crystal; space group; case; method; remark; result; observed
GeSi7; C2/m; substitutional phosphorus impurity at the germanium site, 1 in 6; PBEsol; doubtful: the cells may differ in a second way, such as a distortion that only some of them made, so their differences needn't come from the stated change; calculated largest E_g near the Fermi energy 0.253 eV; -
RbLiZnO2; C2/m; -; HSE06; -; "calculated largest E_g near the Fermi energy 3.814 eV; calculated energy of the lowest unoccupied state relative to the highest occupied state 3.814 eV"; -
CaFeGaO4; Cmcm; substitutional cobalt impurity at the iron site, 1 in 6; PBEsol; -; "calculated largest E_g near the Fermi energy 0.616 eV; calculated energy of the lowest unoccupied state relative to the highest occupied state 0.616 eV"; -
MgCu2SnSe4; Pmn21; Cd substituting for Cu, 1 in 8; MGGAC; -; "calculated largest E_g near the Fermi energy 0.850 eV; calculated energy of the lowest unoccupied state relative to the highest occupied state 0.000 eV"; -
weberite Na2NiGaF7; -; substitutional cadmium impurity at the sodium site (site 1 of 2), 1 in 8; DD-RSH-CAM; not the ground state; "calculated largest E_g near the Fermi energy 6.047 eV; calculated energy of the lowest unoccupied state relative to the highest occupied state 3.050 eV; cell spin magnetic moment 9 Bohr magnetons; largest single-site spin moment (m_max) 1.882 Bohr magnetons"; -
tetragonal rutile SnO2; -; -; DD-RSH-CAM; -; "calculated largest E_g near the Fermi energy 4.399 eV; calculated energy of the lowest unoccupied state relative to the highest occupied state 4.399 eV"; band gap 3.54 eV
Ga3Al3P2As4; Pm; substitutional tellurium impurity at the arsenic site (site 4 of 4), 1 in 8; BEEF-vdW; -; "calculated largest E_g near the Fermi energy 1.275 eV; calculated energy of the lowest unoccupied state relative to the highest occupied state 0.000 eV"; -
YTaO4; Pmn21; -; r²SCAN; -; "calculated largest E_g near the Fermi energy 3.616 eV; calculated energy of the lowest unoccupied state relative to the highest occupied state 3.616 eV"; YTaO4 (phase not stated): optical gap 5.1 eV (undoped, absorption and luminescence spectra)
SiO2; P212121; substitutional tin impurity at the silicon site (site 1 of 2), 12.5% Sn; rev-vdW-DF2; -; "calculated largest E_g near the Fermi energy 4.166 eV; calculated energy of the lowest unoccupied state relative to the highest occupied state 4.166 eV"; undoped SiO2 (phase not stated): band gap 9.1 eV (298 K)
HfSnGe2O8; Imm2; neutral Hf-on-Ge antisite (site 1 of 2), 36-atom cell; HSE12s+SOC; -; "calculated largest E_g near the Fermi energy 4.395 eV; calculated energy of the lowest unoccupied state relative to the highest occupied state 4.395 eV"; -
La3NbO7; C2221; -; LAK; -; "calculated largest E_g near the Fermi energy 3.616 eV; calculated energy of the lowest unoccupied state relative to the highest occupied state 3.616 eV"; La3NbO7 (phase not stated): band gap 3.9 eV (powder)
Pb2STe; P-1; -; TASK; -; "calculated largest E_g near the Fermi energy 1.613 eV; calculated energy of the lowest unoccupied state relative to the highest occupied state 1.613 eV"; -